{"compound": "alpha-Al2O3", "space_group": "R-3c", "system": "vacancy of Al next to interstitial H, in its lowest form at each charge", "method": "hybrid DFT (HSE06)", "remark": "the spin is unsure; the supercell may bias an open shell's anisotropy; not checked against measurements", "rate of change of formation energy with (001) in-plane biaxial tensile strain at charge 0 [meV/%]": -48, "strain sensitivity of the defect formation energy under [100] uniaxial tensile stress, signed minimum over orientations (q = 0) [meV/%]": -26, "maximum ∂E_form/∂ε over orientations, uniaxial tension along [100] with lateral relaxation, charge state 0 [meV/%]": 0}
{"compound": "monoclinic hafnia", "system": "oxygen monovacancy neighboring substitutional carbon on the oxygen site (V_O–C_O), lowest-energy configuration for each charge state", "method": "DFT (r2SCAN)", "remark": "the supercell may bias an open shell's anisotropy; not checked against measurements", "linear strain dependence of the formation energy under in-plane biaxial tension on (001), defect charge -1, Fermi level pinned at the valence band edge [meV/%]": -69, "∂E_form/∂ε for [100] uniaxial loading with free lateral relaxation, tensile strain positive, charge -1, Fermi energy at the VBM [meV/%]": -78}